DFT results

Formula  Symmetry  Theory  Remark  E_form [eV atom⁻¹]
ordered In₁.₅Ga₀.₅SSe₂  Cm, monoclinic  DFT (PBEsol)  -  -0.5
Al₂In₃NAs₄  R3m, rhombohedral  rSCAN  doubtful: it includes the strain energy of another functional's geometry  -0.4
IrIn2  I4/mcm  DFT (PBEsol)  -  -0.2
Sn₂TiO₆  P3̄1m, trigonal  r²SCAN+rVV10  -  -2.3
SnCs₂Cl₂I₂  I4/mmm, tetragonal  DFT (r2SCAN)  -  -1.6
IrSi₂  Fm3̄m, cubic  vdW-DF2  -  -0.2
GaNaS₂  I4̄2d, tetragonal  DFT (PBEsol)  -  -1.0
MoNi4  I4/m  r²SCAN+rVV10  -  0.0